Calculated properties

Within PBE+D3(BJ), a sheet of MoSeTe (Pmn21) (2 layers) is found to have an average nearest-neighbor distance ⟨dNN⟩ of 2.605 Å, a vertical distance between the top and bottom atoms of 10.38 Å and a mean interlayer d-spacing of 6.464 Å.